Calculated properties

Calculations on NbWMoSi6 in Fmm2 (+0.8% biaxial strain in the (001) plane) with PBEsol yield a density of states within about 0.2 eV of the Fermi level of 0.296 states/eV per atom, an energy relative to the unstrained cell of 2.827 meV/atom and a mean in-plane stress, positive in tension of 4.165 GPa. With r2SCAN, we obtain for ScHf2V in Pmm2, no. 25 a density of states within about 0.2 eV of the Fermi level of 0.826 states/eV per atom, a mean Fermi velocity of 2.800 10⁵ m/s, a spin polarisation near the Fermi level of -14.43 % and a largest spin moment on one atom of 2.288 μB. With SCAN, we obtain for AuTe2I in Pmma (+3% biaxial strain in the (010) plane, other dimensions held) (remark: doubtful) a density of states within about 0.2 eV of the Fermi level of 0.130 states/eV per atom. With r²SCAN+SOC, we obtain for rock-salt HfN in Fm-3m a density of states within about 0.2 eV of the Fermi level of 0.292 states/eV per atom and a mean Fermi velocity of 11.01 10⁵ m/s. With PBE+D3, we obtain for InSn in P63/mmc (-0.5% biaxial strain in the (11-20) plane) (remark: doubtful) a density of states within about 0.2 eV of the Fermi level of 0.553 states/eV per atom and a mean Fermi velocity of 10.73 10⁵ m/s. Calculations on LaNi4Cu in P-6m2, no. 187 (+0.5% uniaxial strain along [0001]) with PBEsol yield a density of states within about 0.2 eV of the Fermi level of 0.955 states/eV per atom, a spin polarisation near the Fermi level of -26.65 %, a largest spin moment on one atom of 0.145 μB, an energy relative to the unstrained cell of 0.264 meV/atom and a uniaxial stress, positive in tension of 1.008 GPa. With r²SCAN+rVV10, we obtain for HfMoN2 in P-3m1, no. 164 (+2% biaxial strain in the (11-20) plane) a density of states within about 0.2 eV of the Fermi level of 0.265 states/eV per atom. Calculations on Ni4AgCoSn2 in R3m with PBEsol yield a density of states within about 0.2 eV of the Fermi level of 0.950 states/eV per atom, a spin polarisation near the Fermi level of -30.98 % and a largest spin moment on one atom of 0.752 μB. With r2SCAN, we obtain for In3Te2S in P-3m1, no. 164 (-0.75% biaxial strain in the (0001) plane) a density of states within about 0.2 eV of the Fermi level of 0.407 states/eV per atom, an energy relative to the unstrained cell of 0.628 meV/atom and a mean in-plane stress, positive in tension of -0.508 GPa. With LAK, we obtain for Ni2AgInBi in P3m1, no. 156 a density of states within about 0.2 eV of the Fermi level of 0.343 states/eV per atom. Calculations on TaNbMo3 in R3m, no. 160 with PBEsol yield a density of states within about 0.2 eV of the Fermi level of 0.529 states/eV per atom. Calculations on ZrTi2N3 in Immm, no. 71 (+0.5% biaxial strain in the (010) plane) with AM05 yield a density of states within about 0.2 eV of the Fermi level of 0.419 states/eV per atom. With vdW-DF-C09, we obtain for In3GaN3Sb in Pm, no. 6 a density of states within about 0.2 eV of the Fermi level of 0.208 states/eV per atom. With LDA, we obtain for Pt2Al3 in P-3m1, no. 164 (at 4 GPa) a density of states within about 0.2 eV of the Fermi level of 0.174 states/eV per atom. With vdW-DF-C09, we obtain for K2AgF4 in I4/mmm, no. 139 (-0.75% biaxial strain in the (110) plane) a density of states within about 0.2 eV of the Fermi level of 0.401 states/eV per atom, an energy relative to the unstrained cell of 0.386 meV/atom and a mean in-plane stress, positive in tension of -0.413 GPa. Calculations on WCr3Al2C2 in P3m1 with PBE yield a density of states within about 0.2 eV of the Fermi level of 0.781 states/eV per atom. With PBE, we obtain for ZrHf3Si4 in Pm, no. 6 (on the lattice of ZrTi3Si4) a density of states within about 0.2 eV of the Fermi level of 0.222 states/eV per atom. Calculations on AuCu6 in R-3m, no. 166 (-1% uniaxial strain along [0001]) with LDA yield a density of states within about 0.2 eV of the Fermi level of 0.297 states/eV per atom. With SCAN, we obtain for NbWCO in Pmma a density of states within about 0.2 eV of the Fermi level of 0.479 states/eV per atom. With LDA, we obtain for AlMoN2 in R-3m, no. 166 a density of states within about 0.2 eV of the Fermi level of 0.288 states/eV per atom and a mean Fermi velocity of 6.238 10⁵ m/s. With TPSS, we obtain for ZrN in P6_3/mmc, no. 194 a density of states within about 0.2 eV of the Fermi level of 0.277 states/eV per atom. With SCAN, we obtain for Ta2Nb2CN3 in P-6m2 (+0.8% biaxial strain in the (0001) plane) (remark: doubtful) a density of states within about 0.2 eV of the Fermi level of 0.363 states/eV per atom. With PBE, we obtain for Si2CGe in P-4m2, no. 115 (-3% uniaxial strain along [100]) a density of states within about 0.2 eV of the Fermi level of 0.176 states/eV per atom, a mean Fermi velocity of 7.031 10⁵ m/s and a uniaxial stress, positive in tension of -1.571 GPa. Calculations on MnAl in Pm-3m, no. 221 (+4.5% shear strain between [110] and [001]) with r2SCAN yield a density of states within about 0.2 eV of the Fermi level of 0.523 states/eV per atom, a mean Fermi velocity of 5.380 10⁵ m/s, a spin polarisation near the Fermi level of -43.05 % and a largest spin moment on one atom of 3.337 μB. Measurements on unstrained MnAl (τ, P4/mmm) find an ordered moment of 1.94 μB (for Mn).